Within rVV10, alpha-oxygen (O) (P = 3 GPa) (remark: doubtful) is found to have a ⟨d_NN⟩ of 1.226 Å, a shortest bond length from O to its first coordination sphere of 1.226 Å, a maximum first-shell O–neighbour separation r_max of 1.226 Å and a (V − V_0)/V_0 of -21.23 %.
ZnSiAs2 [R3m] (under biaxial strain of +2% in the (11-20) plane, other dimensions fixed) was studied in DFT-r2SCAN, where its ⟨d_NN⟩ equals 2.378 Å, its shortest bond length from Si to its first coordination sphere equals 2.306 Å and its maximum first-shell Si–neighbour separation r_max equals 2.532 Å.
SnPtS2Se2 [C2/m] (+1.6% uniaxial strain along [001], other dimensions held) was studied in r2SCAN+D3(BJ), where its ⟨d_NN⟩ equals 2.484 Å, its shortest bond length from S to its first coordination sphere equals 2.417 Å and its maximum first-shell S–neighbour separation r_max equals 2.589 Å.
Within DFT-r2SCAN, BeMgGe2As4 [I-4] (keeping the MgBeSn2As4 lattice) is found to have a ⟨d_NN⟩ of 2.467 Å and a mean bond length between the Ge site and its 4 nearest neighbours of 2.531 Å.
1T-HfSe2 ([1-100]–[11-20] shear strain: +2.4%) was studied in r2SCAN+D3(BJ), where its ⟨d_NN⟩ equals 2.652 Å, its shortest bond length from Hf to its first coordination sphere equals 2.652 Å and its maximum first-shell Hf–neighbour separation r_max equals 2.673 Å.
Within DFT-r2SCAN, Ga4AlAs2Bi3 [Imm2] (on the lattice of Ga4AlAs2Sb3) is found to have a ⟨d_NN⟩ of 2.503 Å and a mean bond length between the Bi site and its 4 nearest neighbours of 2.670 Å.
Al2Pt [Pnnm] (keeping the PtSi2 lattice) was studied in DFT-r2SCAN, where its ⟨d_NN⟩ equals 2.407 Å and its mean bond length between the Al site and its 6 nearest neighbours equals 2.591 Å.
Within DFT-HSE06, Pb2Mg2SSe3 [P3m1] (keeping the Mg2Cd2SSe3 lattice) is found to have a ⟨d_NN⟩ of 2.564 Å and a mean bond length between the Pb site and its 4 nearest neighbours of 2.774 Å.
HfSrF6 [R-3m] (keeping the SrTiF6 lattice) was studied in DFT-r2SCAN, where its ⟨d_NN⟩ equals 2.051 Å and its mean bond length between the Hf site and its 6 nearest neighbours equals 1.976 Å.
YScIn2N4 [P2/m] (+2.4% biaxial strain in the (001) plane, other dimensions held) was studied in DFT-r2SCAN, where its ⟨d_NN⟩ equals 2.356 Å, its shortest bond length from N to its first coordination sphere equals 2.326 Å and its maximum first-shell N–neighbour separation r_max equals 2.434 Å.
2H-NbS2 [P63/mmc] (+3% [11-20] uniaxial strain, lateral dimensions fixed) was studied in r2SCAN+D3(BJ), where its ⟨d_NN⟩ equals 2.474 Å, its shortest bond length from Nb to its first coordination sphere equals 2.474 Å and its maximum first-shell Nb–neighbour separation r_max equals 2.491 Å.
Within DFT-r2SCAN, Nb2ScSi [P4/mmm] (keeping the ScNb2Al lattice) is found to have a ⟨d_NN⟩ of 2.836 Å and a mean bond length between the Si site and its 12 nearest neighbours of 2.974 Å.